1. hexagonal C(0001)/PbTe(100): r²SCAN+rVV10 with HSE06 band edges (remark: this method failed a lab check: a barrier's change between two metals on one substrate) hole barrier 0.234 eV
2. film of CoHf on a-SiO2: r²SCAN with HSE06 band edges (remark: a learned potential made the glass; doubtful) hole barrier 5.54 eV
3. GaN–a-Al0.7B0.3N interface: r²SCAN with hybrid band edges (remark: a learned potential made the glass) hole barrier -0.141 eV
4. Cu(110)/PbSe(110), coincidence cell 2: r²SCAN+rVV10 with HSE06 band edges (remark: this method failed a lab check: a barrier's change between two metals on one substrate) hole barrier 0.291 eV
5. film of TlV on a-HfO2: r²SCAN with HSE06 band edges (remark: a learned potential made the glass; doubtful) hole barrier 3.95 eV
6. Ni3Ge(111)/Bi2Se3(0001): r²SCAN+rVV10 with HSE06 band edges (remark: this method failed a lab check: a barrier's change between two metals on one substrate) hole barrier 1.07 eV
7. Sn3Bi on amorphous HfO2: r²SCAN with HSE06 band edges (remark: a learned potential made the glass; doubtful) hole barrier 3.77 eV
8. R-3m Bi3Se4(0001) on Fm-3m PbSe(111): r²SCAN+rVV10 with HSE06 band edges (remark: this method failed a lab check: a barrier's change between two metals on one substrate) hole barrier -0.146 eV
9. LaV on amorphous ZrO2: r²SCAN with HSE06 band edges (remark: a learned potential made the glass; doubtful) hole barrier 4.35 eV
10. film of Sb3Al on a-Al2O3: r²SCAN with HSE06 band edges (remark: a learned potential made the glass; doubtful) hole barrier 4.07 eV
11. amorphous Al0.5Sc0.5O1.09N0.27 on 4H-SiC: r²SCAN with hybrid band edges (remark: a learned potential made the glass) hole barrier 1.34 eV
12. film of LaZn on a-Al2O3: r²SCAN with HSE06 band edges (remark: a learned potential made the glass; doubtful) hole barrier 4.98 eV
13. NbRh3(100)/TlBiS2(10-14): r²SCAN+rVV10 with HSE06 band edges (remark: this method failed a lab check: a barrier's change between two metals on one substrate) hole barrier 0.892 eV
14. film of RhSb on a-HfO2: r²SCAN with HSE06 band edges (remark: a learned potential made the glass; doubtful) hole barrier 3.11 eV
15. 1L-PbI2/TiN(100): r²SCAN+rVV10 with HSE06 band edges (remark: this method failed a lab check: a barrier's change between two contacts, against spectra) hole barrier 3.19 eV
16. BaTi on amorphous ZrO2: r²SCAN with HSE06 band edges (remark: a learned potential made the glass; doubtful) hole barrier 4.36 eV
17. film of WN on a-ZrO2: r²SCAN with HSE06 band edges (remark: a learned potential made the glass; doubtful) hole barrier 3.81 eV
18. film of Tl3Lu on a-ZrO2: r²SCAN with HSE06 band edges (remark: a learned potential made the glass; doubtful) hole barrier 4.29 eV
19. Fm-3m NbN(100) on Fm-3m PbTe(100), fit 2: r²SCAN+rVV10 with HSE06 band edges (remark: this method failed a lab check: a barrier's change between two metals on one substrate) hole barrier 0.949 eV
20. film of Al on a-HfSiO4: r²SCAN with HSE06 band edges (remark: a learned potential made the glass; doubtful) hole barrier 4.87 eV
21. Sc on amorphous HfO2: r²SCAN with HSE06 band edges (remark: a learned potential made the glass; doubtful) hole barrier 4.49 eV
22. PtY on amorphous HfO2: r²SCAN with HSE06 band edges (remark: a learned potential made the glass; doubtful) hole barrier 4.41 eV
23. film of SbTa on a-SiO2: r²SCAN with HSE06 band edges (remark: a learned potential made the glass; doubtful) hole barrier 4.83 eV
24. ScTa on amorphous Al2O3: r²SCAN with HSE06 band edges (remark: a learned potential made the glass; doubtful) hole barrier 4.80 eV